Calculations on the aqueous [Hf(C₆H₄O₂)(OH)(H₂O)₄]⁺ ion (pentagonal bipyramidal, singlet, ligand bound by 2 phenolic O; ligand, in any protonation state: catecholate) with ωB97M-V/SMD//B3LYP-D4 with no outer waters yield a lowest Wiberg bond order from Hf to the ligand's phenolic O of 0.66, a highest Wiberg bond order from Hf to the ligand's phenolic O of 0.67, a Hf–OH Wiberg bond index of 0.88, a minimum Hf–water Wiberg bond order of 0.31 and a highest Wiberg bond index (WBI) between Hf and a coordinated water molecule of 0.36.